compound & theory & nearest-neighbour C_ads–Rh_surf distance [Å] & d$_{max}$(C-C) within the adsorbate [Å] \\
\hline
cyclo[C(CH2)CHCHCHCH] adsorbed on Rh(100) & rev-vdW-DF2 & 2.13 & 1.48 \\